Calculated properties

We ran SevenNet-0 (machine-learned potential) on Sr2RuNbO6 in C2/m (+1% uniaxial strain along [010]) and found that its energy relative to the unstrained cell is 0.558 meV/atom and its uniaxial stress, positive in tension is 1.367 GPa.
When ordered PbHf0.8Zr0.2O3 in Cmm2, No. 35 (+2% biaxial strain parallel to (001), zero out-of-plane strain) is calculated with MACE-MPA-0 (machine-learned potential), the energy relative to the unstrained cell is 11.44 meV/atom and the mean in-plane stress, positive in tension is 5.816 GPa.
When NaCl-type KI (under uniaxial strain of -1% in the [110] direction) is calculated with PET-MAD-S 1.6 (machine-learned potential), the energy relative to the unstrained cell is 0.181 meV/atom and the uniaxial stress, positive in tension is -0.134 GPa.
We ran PET-OMat-S (machine-learned potential) on ordered PdNiGe0.5Si1.5 in Pm, No. 6 (+3% biaxial strain parallel to (001), zero out-of-plane strain) and found that its energy relative to the unstrained cell is 23.15 meV/atom and its mean in-plane stress, positive in tension is 8.235 GPa.